Calculated properties

Task: estimate the r2SCAN ΔSCF on r2SCAN+rVV10 geometries result for a surface Mo atom (bonded to 10 Mo, and to C and Al of the adsorbate; 0.1 Å above the adsorbate-free surface's top heavy atom) beside reacted AlEt3 (split into C4H10Al (on Mo) and C2H5 (on Mo)) on bare (110)-oriented molybdenum surface (coverage 0.89 per nm²) (remark: its lab check passed, but had no case like this; other products may be lower).
Answer: Mo 3d5/2 binding energy (referenced to the Fermi level, calibrated to one measured line) 227.80 eV, Mo 3d5/2 binding energy shift relative to the substrate peak -0.10 eV, initial-state contribution to the Mo 3d5/2 core-level shift relative to the substrate peak 0.01 eV and final-state contribution to the Mo 3d5/2 core-level shift relative to the substrate peak -0.11 eV